Computed values

crystal  symmetry  theory  electron effective mass [mₑ]
ZrHfBa2N4  #99  r2SCAN  0.34
ordered Sr0.5Ca0.5Po  #166  r2SCAN+rVV10  0.36
YAgW2O8  P2/c  r2SCAN  2.50
WDyO4Cl  #12  r2SCAN  1.40